We ran rev-vdW-DF2 on the reaction TiCp2* → Ti(Cp)* + (Cp)* on N/Ti-terminated TiN(100) (remark: the saddle has no imaginary mode on a rigid slab; DFT didn't follow the whole path) and found that its Ti-C distance in the transition state (breaking bond) is 3.01 Å, its net Bader charge on the adsorbate in the transition state is -0.06 e and its zero-point correction to the forward barrier is -0.06 eV.